First-principles data

We ran r2SCAN on rhombohedral CsNaTlBi in R3m and found that its formation energy is -0.40 eV/atom.
We ran LDA on CaAl2Te4 in P-42m and found that its formation energy is -0.64 eV/atom.
We ran MS0 on VMo2 in I4/mmm and found that its formation energy is -0.15 eV/atom.
When orthorhombic WRh in Pmma is calculated with r2SCAN+SOC, the formation energy is -0.14 eV/atom.
We ran OFR2 on tetragonal CdGa₂ in I4/mmm and found that its formation energy is 0.11 eV/atom.
When hexagonal CeTeF in P6₃/mmc is calculated with TM (remark: doubtful: it includes the strain energy of another functional's geometry), the formation energy is -2.66 eV/atom.
We ran r2SCAN on trigonal Cd₂PbS₃ in P-3m1 and found that its formation energy is -0.69 eV/atom.
When orthorhombic Cd₃STe₂ in Imm2 is calculated with r2SCAN, the formation energy is -0.62 eV/atom.
When tetragonal MgCuSb₂ in P4/nmm is calculated with PET-OMat-S (machine-learned potential), the formation energy is -0.04 eV/atom.
We ran LDA on TaNb5P6 in R3 (remark: doubtful: it includes the strain energy of another functional's geometry) and found that its formation energy is -0.16 eV/atom.
We ran LDA on orthorhombic Ni₂Cu₂Sn₃ in Amm2 and found that its formation energy is 0.01 eV/atom.
We ran RPA@r2SCAN on rhombohedral RbAlBiH in R3m and found that its formation energy is -0.37 eV/atom.
When tetragonal Ir₂CoAl₄ in P4/mmm is calculated with PBEsol, the formation energy is -0.74 eV/atom.
When Cu2ZnGeS2Se2 in P1 is calculated with PBEsol, the formation energy is -0.41 eV/atom.
We ran HSE06+D3(BJ) on monoclinic C₂H₄P₄ in Cc (remark: doubtful: it includes the strain energy of another functional's geometry) and found that its formation energy is 0.18 eV/atom.
When rhombohedral BAl₃PSb₃ in R3m is calculated with MS2 (remark: doubtful: it includes the strain energy of another functional's geometry), the formation energy is 0.17 eV/atom.
We ran SevenNet-l3i5+D3(BJ) (machine-learned potential) on rhombohedral BaAl₂TiO₆ in R-3 and found that its formation energy is -3.05 eV/atom.
We ran MACE-MPA-0 (machine-learned potential) on tetragonal Sc₂FeIr in P4/mmm and found that its formation energy is -0.54 eV/atom.
We ran PBEsol on FePt4Pd4 in I4/mmm and found that its formation energy is -0.11 eV/atom.
When orthorhombic Cs₂MnF₄ in Fmmm is calculated with PBEsol, the formation energy is -2.55 eV/atom.
When Zn5Hg2Se7 in R3m is calculated with HSE06, the formation energy is -0.69 eV/atom.
We ran BLYP on rhombohedral IrCo₂CuAl₄ in R-3m (remark: doubtful: it includes the strain energy of another functional's geometry) and found that its formation energy is -0.56 eV/atom.
When monoclinic C₈H₆Se₂ in P2₁/c is calculated with TM (remark: doubtful: it includes the strain energy of another functional's geometry), the formation energy is 0.10 eV/atom.
We ran HSE06 on tetragonal AuBiOSe in P4/nmm and found that its formation energy is -0.51 eV/atom.
When tetragonal Pb₂TiSnO₆ in P4/mmm is calculated with r2SCAN, the formation energy is -2.07 eV/atom.
We ran LDA on rhombohedral Pb₂MgSnS₄ in R-3m and found that its formation energy is -0.77 eV/atom.
When rhombohedral Mg₄Pd₃Zn in R-3m is calculated with optB86b-vdW (remark: doubtful: it includes the strain energy of another functional's geometry), the formation energy is -0.57 eV/atom.
We ran vdW-DF2 on Zn4Hg3Se3Te4 in R3m (remark: doubtful: it includes the strain energy of another functional's geometry) and found that its formation energy is -0.22 eV/atom.
We ran MS2 on rock-salt YN in Fm-3m and found that its formation energy is -1.86 eV/atom. As measured, YN (Fm-3m) has a formation enthalpy of -71.5 kcal/mol, or -1.55 eV/atom (fcc, 298 K).
We ran PBEsol on trigonal BaAl₂V₂O₈ in P-3 and found that its formation energy is -2.73 eV/atom.
We ran SevenNet-l3i5 (machine-learned potential) on trigonal Ni₂Pd₄Cu₃Sn₃ in P3m1 and found that its formation energy is -0.24 eV/atom.
When tetragonal Li₂TlCl₅ in I4mm is calculated with PBEsol, the formation energy is -1.23 eV/atom.